Computed values

We ran r²SCAN on a neutral vacancy on the Se sublattice (6-fold site) in La2Se3 (lanthanum(III) selenide) (No. 11) (30-atom cell, Se-rich) (remark: doubtful: a label or description may not fit the structure that was computed) and found that its formation enthalpy is 3.32 eV.

When neutral S on the Ge site in Sc6Ge2PS3 (No. 12) (36-atom cell, from the pure elements) is calculated with PET-OMAD-S (machine-learned potential), the formation enthalpy is -2.70 eV.

When neutral Hf on the Ga site in Hf6RuGa2 (No. 189) (27-atom cell, from the pure elements) is calculated with r²SCAN, the formation enthalpy is 1.60 eV.

We ran GGA-PBEsol on a neutral vacancy on the Sn sublattice in TiNb2Sn (No. 131) (32-atom cell, from the pure elements) and found that its formation enthalpy is 4.43 eV.